Computed values

trigonal In₃BN₄ in P3m1, No. 156 by DFT (PBEsol) => V/N 13.1 Å3/atom